Calculated properties

4H-SiC (P63mc, #186), pair made of a Sc-on-Si substitution and a F-on-C substitution, 4H polytype, charge -1, spin 1/2, on the hexagonal site of Si and the quasi-cubic site of C, about Cs symmetry, nucleus: Sc with 1 F at 2.02 Å and 3 C at 2.13 to 2.17 Å, part of the defect and with the most spin / DD-PBE0 on HSE06 geometries (remark: not checked against measurements) / ⁴⁵Sc quadrupolar coupling constant CQ: 10.6 MHz
intermetallic NiAl (Pm-3m, #221), sheared along [1-10] on (110), cell otherwise free to relax / r²SCAN (remark: past the first instability in r2SCAN) / Cauchy shear stress τ under 49% shear deformation: 20.6 GPa / Cauchy shear stress τ under 52.5% shear deformation: 21.7 GPa / Cauchy shear stress τ under 56% shear deformation: 21.9 GPa / Cauchy shear stress τ under 57.8% shear deformation: 21.6 GPa / Cauchy shear stress τ under 59.5% shear deformation: 21.0 GPa
α-cristobalite SiO2(101) surface with 4.9 single silanol groups per nm², Ga atom (bonded to 3 Br, and to O of the surface) of intact adsorbed GaBr3, adsorption density 0.61 nm⁻² / r2SCAN on r2SCAN+rVV10 geometries / Ga Bader charge (ground state): 1.48 e / atoms-in-molecules (AIM) charge on Ga with the core vacancy present and its charge counted: 1.70 e / increase in the adsorbate's Bader electron population with the core hole (an overestimate of the charge transfer): 0.12
nonpolar o-phase (Pbcn) ZrO2 (110) film with 6 layers of metal ions and vacuum on both sides, 5.0 x 5.6 x 5.2 Å reference cell for hkl, uncovered surfaces, symmetry kept fixed / r2SCAN+rVV10 (remark: this method missed its lab check; the Pbcn crystal isn't quite a minimum; keeps its phase only while its symmetry is held) / percentage change from bulk in the separation of cation layers 1 and 2 (labelled from the surface inwards, mean of upper and lower faces): 0.0 % / percentage change from bulk in the separation of cation layers 2 and 3 (labelled from the surface inwards, mean of upper and lower faces): -0.2 % / percentage change from bulk in the separation of cation layers 3 and 4 (labelled from the surface inwards, mean of upper and lower faces): 0.1 %
gallium nitride (GaN), pair made of a Cd-on-Ga substitution and a Ca-on-Ga substitution, charge +1, spin 3/2, about C1 symmetry, nucleus: Ca with 4 N at 2.19 to 2.26 Å, part of the defect, 2.26 Å from the atom with the most spin / PBEsol on HSE06 geometries (remark: a state with opposed spins is lower; the ground state is unsure; the isotropic part lacks core polarization) / ⁴³Ca Fermi-contact hyperfine constant: 2.27 MHz / anisotropic ⁴³Ca hyperfine constant b (A∥ = a + 2b): -1.40 MHz
Si₂Ge≡Si• defect at the SiO2/Si0.75Ge0.25(110) interface, Si0.75Ge0.25 pseudomorphic to Si, 0.8 Å into the Si0.75Ge0.25 from interface 2, total charge 0, reaction: Si• + H2O → Si-OH + H / r2SCAN+rVV10 (remark: one path at one site in one model; the bonds that change differ from those named; the released atom ends up bonded, not free; not checked against measurements) / ETS − E(DB⁰) − E(H2O, gas): 0.67 eV / EFS − E(DB⁰) − E(H2O, gas): 0.23 eV
gaseous MnBr2, name: manganese dibromide / G0W0@ωB97X-D3(BJ)//ωB97X-D3(BJ) (remark: not checked against measurements) / negative of the energy of occupied level 7 relative to vacuum, counted from the highest, degenerate levels grouped: 12.8 eV / negative of the energy of occupied level 8 relative to vacuum, counted from the highest, degenerate levels grouped: 14.4 eV / negative of the energy of occupied level 9 relative to vacuum, counted from the highest, degenerate levels grouped: 14.4 eV / negative of the energy of occupied level 10 relative to vacuum, counted from the highest, degenerate levels grouped: 14.6 eV / negative of the energy of occupied level 11 relative to vacuum, counted from the highest, degenerate levels grouped: 23.6 eV
bare Ni(111), ordered monolayer of the carboxylic acid C11H5F17O2 (R-COOH → RCOO* + ½ H2, R = 1H,1H,2H,2H-perfluorodecyl), 2.75 molecules per nm², 1 per cell / rev-vdW-DF2 (remark: this kind of calculation missed its lab check; such changes were mostly too negative) / coating-induced work function change: 0.34 eV
the aqueous cleavage of the In-P bond of In(OH)2(H2O)-PH2 (a cluster model of InP) by HF, 1 further explicit water, etchant at 1 mol/L, a path on which the metal first binds the new group / ωB97M-V/SMD//B3LYP-D4 (remark: this method missed its lab check; includes the metal's uptake of water; the metal may hold too few waters) / Gibbs free energy of the reactant complex relative to the separated reactants at 25 °C: -14.0 kJ/mol / TS1 Gibbs energy minus the sum of the isolated reactant Gibbs energies (H transfer, T = 25 °C): 66.2 kJ/mol / ΔG_rel of the first intermediate vs. separated reactants, bond still intact, metal without any new group except water, 25 °C: 29.9 kJ/mol / free energy of the second transition state (formation of the In–F bond) relative to the isolated reactants at 25 °C: 57.7 kJ/mol / ΔG of the second intermediate vs. separated reactants (bond intact, new ligand other than H2O on the metal, 25 °C): 6.0 kJ/mol / Gibbs free energy of TS3 (In-P bond cleavage) relative to the separated reactants at 25 °C: 7.6 kJ/mol
GaInSe3 monolayer, α-In2Se3 structure, selenium-gallium-selenium-indium-selenium from the bottom, homogeneous switching, fixed lattice constants, start: fourfold cation beneath, sixfold above, s = all-atom path length, polar state with fourfold cation beneath / r2SCAN+rVV10 (remark: not checked against measurements) / z of the middle anion minus the mean metal z at s = 4.48 Å: -0.47 Å
zircon (ZrSiO4), pair made of a H interstitial and a La-on-Zr substitution, charge -1, spin 1/2, about C1 symmetry, nucleus: O with 1 Si at 1.61 Å and 2 Zr at 2.18 to 2.21 Å, 2.21 Å from the atom with the most spin / r2SCAN on HSE06 geometries (remark: this charge is never the stable one; in a test radical the isotropic part was over 25% off the all-electron value) / isotropic ¹⁷O HFCC: 1.26 MHz / uniaxial hyperfine constant b of the oxygen-17 nucleus (A∥ = a + 2b): -1.61 MHz
amorphous phase of In-Ga-Zn-O with 2:3:1 cation stoichiometry, H atom (neighbours Ga at 1.54 Å (which has 5 O); nearest O at 2.21 and 2.37 Å) at interstitial H (charge -1; as H on metal; nearest metals Ga at 1.5 Å, Ga at 2.5 Å, Ga at 2.7 Å, In at 2.9 Å and In at 3.2 Å) / r²SCAN (remark: such values missed their lab check, which had only other elements; a learned potential made the glass; usually not the lowest form at this charge) / ²H quadrupole coupling C_Q (eQV_zz/h): 0.079 MHz / EFG tensor asymmetry: 0.05